Simulation summary

| formula | space group | theory | remark | energy of mixing from CdHg4Se5 and CdHg4S5 in the I-4 structure [meV/atom] |
|---|---|---|---|---|
| CdHg4Se2S3 | C2 | Hartree-Fock | doubtful: it includes the strain energy of another functional's geometry | 4.938 |